{"compound": "Sr2PtCuN", "space_group": "P4/mmm", "method": "r²SCAN", "CIE 1976 lightness": 72, "CIELAB a* (+ red, − green)": -1, "b* (CIELAB color)": -3, "C*_ab": 3}
{"compound": "La2Pt6AlGe", "space_group": "C2/m", "method": "r²SCAN", "CIE 1976 lightness": 80, "CIELAB a* (+ red, − green)": 0.00, "b* (CIELAB color)": 3, "C*_ab": 3}
{"compound": "CuNi2Sb", "space_group": "I4/mmm, no. 139", "method": "r²SCAN", "CIE 1976 lightness": 69, "CIELAB a* (+ red, − green)": -11, "b* (CIELAB color)": -10, "C*_ab": 14}
{"compound": "Zn2PdZr", "space_group": "F-43m, no. 216", "method": "r²SCAN", "CIE 1976 lightness": 73, "CIELAB a* (+ red, − green)": 4, "b* (CIELAB color)": 1, "C*_ab": 4}
{"compound": "LaAsSe", "space_group": "I4/mmm, no. 139", "method": "r2SCAN+rVV10", "CIE 1976 lightness": 62, "CIELAB a* (+ red, − green)": 23, "b* (CIELAB color)": 9, "C*_ab": 25}
{"compound": "RuCoSe2", "space_group": "P-4m2, no. 115", "method": "r2SCAN+rVV10", "CIE 1976 lightness": 75, "CIELAB a* (+ red, − green)": -4, "b* (CIELAB color)": 6, "C*_ab": 8}
{"compound": "hexagonal YPdAl", "space_group": "P-62m", "method": "r²SCAN", "CIE 1976 lightness": 75, "CIELAB a* (+ red, − green)": 2, "b* (CIELAB color)": 2, "C*_ab": 3}
{"compound": "BiAgEu", "space_group": "P6_3/mmc, no. 194", "method": "r2SCAN+rVV10", "CIE 1976 lightness": 78, "CIELAB a* (+ red, − green)": -5, "b* (CIELAB color)": 1, "C*_ab": 5}
{"compound": "Cr4BeCuS8", "space_group": "F-43m, no. 216", "method": "r²SCAN", "CIE 1976 lightness": 65, "CIELAB a* (+ red, − green)": -3, "b* (CIELAB color)": -2, "C*_ab": 4}
{"compound": "PtSr2As3", "space_group": "Fmmm, no. 69", "method": "r2SCAN+rVV10", "CIE 1976 lightness": 71, "CIELAB a* (+ red, − green)": -2, "b* (CIELAB color)": -4, "C*_ab": 4}
{"compound": "NiTmGe", "space_group": "Pnma, no. 62", "method": "r²SCAN", "CIE 1976 lightness": 73, "CIELAB a* (+ red, − green)": 2, "b* (CIELAB color)": 6, "C*_ab": 6}
{"compound": "PtCoFe2", "space_group": "P4/mmm, no. 123", "method": "r²SCAN", "CIE 1976 lightness": 84, "CIELAB a* (+ red, − green)": 1, "b* (CIELAB color)": 2, "C*_ab": 2}
{"compound": "GaMg2Li", "space_group": "Fm-3m, no. 225", "method": "r²SCAN", "CIE 1976 lightness": 89, "CIELAB a* (+ red, − green)": -2, "b* (CIELAB color)": -4, "C*_ab": 4}
{"compound": "Sn3PdCa2", "space_group": "Cm, no. 8", "method": "r²SCAN", "CIE 1976 lightness": 79, "CIELAB a* (+ red, − green)": 1, "b* (CIELAB color)": -1, "C*_ab": 2}
{"compound": "La6Ge2SiSe3", "space_group": "C2/m", "method": "r2SCAN+rVV10", "CIE 1976 lightness": 62, "CIELAB a* (+ red, − green)": 3, "b* (CIELAB color)": -5, "C*_ab": 6}
{"compound": "D019 WIr3", "space_group": "P63/mmc", "method": "r²SCAN", "CIE 1976 lightness": 80, "CIELAB a* (+ red, − green)": -2, "b* (CIELAB color)": -2, "C*_ab": 3}